Calculated properties

When Au₃SbSe₄ (#15) is calculated with r2SCAN+rVV10, the average volume per atom is 24.7 A^3/atom.

We ran r2SCAN on Ga2Si (P2/c) and found that its average volume per atom is 19.6 A^3/atom.

We ran r2SCAN on AsCu₃O₄ (#121) and found that its D_calc is 5.71 g/cm3, its ΔE vs. competing phases is 157 meV atom⁻¹ and its cohesive energy per atom is 3.96 eV atom⁻¹.

We ran the RPA on a reaction (on r2SCAN's orbitals) on Ge₄SSe₃ (#2) and found that its energy cost of releasing solid selenium (RPA) is 0.31 eV per Se atom.

We ran r2SCAN on BaHoLi₃O₄ (#62) and found that its average volume per atom is 12.1 A^3/atom.

When Ag₃Bi₂Cs₃ (#64) is calculated with r2SCAN, the calculated E_g is 1.28 eV.

We ran r2SCAN+rVV10 on SeTa (#11) and found that its D_calc is 10.60 g/cm3, its ΔE vs. competing phases is 24 meV atom⁻¹, its cohesive energy per atom is 6.25 eV atom⁻¹ and its density of states at the Fermi level is 0.39 per eV per atom.

When Ga2SnVO6 (R3) is calculated with r2SCAN+U, the enthalpy of formation is -2.05 eV atom⁻¹.

We ran r2SCAN on CaMn₃O₄ (#31) and found that its D_calc is 4.02 g/cm3 and its cohesive energy per atom is 5.08 eV atom⁻¹.

We ran r2SCAN+rVV10 on S₂SeTi₂ (#15) and found that its enthalpy of formation is -1.55 eV atom⁻¹.

We ran r2SCAN+U on Cu₃HgMnO₆Sb (#1) and found that its elastic shear modulus is 28 GPa and its elastic modulus is 75 GPa.

When CuSi₂ (#63) is calculated with r2SCAN, the average volume per atom is 16.9 A^3/atom.

As measured, LiInSe2 (Pna21) has a band gap of 2.85 eV. We ran HSE06, with r2SCAN's spin-orbit correction on chalcopyrite lithium selenoindate (light: 450, lifetime: 1, gap: HSE06, bands: semilocal) and found that its calculated energy gap of the cell's light-absorbing material is 2.51 eV.

When MgTi3O4 (P-1) is calculated with r2SCAN+U, the magnetic moment is 0.00 μ_B/atom.

We ran r2SCAN on GaTaO2 (Pmma) and found that its enthalpy of formation is -2.15 eV atom⁻¹.

When Ti4Fe2AlC5 (P63/mmc) is calculated with r2SCAN, the D_calc is 5.21 g/cm3, the ΔE vs. competing phases is 90 meV atom⁻¹, the cohesive energy per atom is 6.43 eV atom⁻¹ and the density of states at the Fermi level is 0.23 per eV per atom.